DFT results

Formula  Theory  Remark  Energy relative to the P43212 structure [meV/atom]
hexagonal-diamond germanium  DFT (PBE)  -  -124.2
rutile-type silicon dioxide  RPBE  doubtful: it includes the strain energy of another functional's geometry  291.0